Computed values

Al6NiRu(11-20) surface in P-6m2, 4.2 Å film
functional: r2SCAN
remark: doubtful: it includes the strain energy of another functional's geometry
γ_surf: 1.44 J/m2

Nb2S5 in Pmmn
functional: HSE06
remark: doubtful: the step to a band edge, which was taken from another method's bands, may not hold here
calculated lowest direct band-gap energy E_dir: 1.341 eV